Computed values

## Cd1 Mg1 O4 Zn2 (space group Pm)
PBEsol+D3 results
calculated band gap Eg: 0.9 eV

## HfC (space group Fm-3m), on the lattice of TiC
WC results
calculated band gap Eg: 0.0 eV

## Br2 Lu1 N2 Nb1, isolated sheet
HSE06 results
calculated band gap Eg: 1.7 eV

## H2 O5 S1 Zn1 (space group P-1), -3.6% (100) biaxial strain, out-of-plane dimension fixed
HSE06@PBE results
calculated band gap Eg: 7.0 eV

## Ta2O5 (space group I4/mmm), at 6 GPa
HSE06@PBE results
calculated band gap Eg: 3.6 eV
observed: Ta2O5 (phase not stated) at ambient pressure: band gap 4.2 eV (300 K)

## Co2Al13Cd (space group Amm2), +1% biaxial strain in the (001) plane
PBEsol results
calculated band gap Eg: 0.0 eV

## O6 Se2 Sn1 (space group Pa-3)
HSE06@PBE results
calculated band gap Eg: 4.7 eV

## Nb1 S8 Ta1 W2 (space group P1), -2% equibiaxial strain in (100)
PBE+D3(BJ) results
remark: doubtful: it relaxed to a cell whose proportions differ from the given one's by over 8%
calculated band gap Eg: 0.0 eV

## Ba2 La1 Nb1 O6 (space group C2/m)
PBEsol results
calculated band gap Eg: 3.1 eV

## beta-SnS (space group Cmcm)
HSE06@PBE results
calculated band gap Eg: 0.7 eV
observed: SnS (Pnma): band gap 1.09 eV (300 K, indirect)

## Mo2 S1 Se2 Te1 (space group P3m1), shear strain of +4.5% between the [11-20] and [0001] directions
HSE06 results
calculated band gap Eg: 0.8 eV

## Ge1 Si9 (space group I-4m2), +1.6% [100] uniaxial strain
r2SCAN results
calculated band gap Eg: 0.5 eV